| crystal | space group | functional | density of states within about 0.2 eV of the Fermi level [states/eV per atom] |
|---|---|---|---|
| GaTi3 | Pm-3m, no. 221 | r2SCAN-L | 1.000 |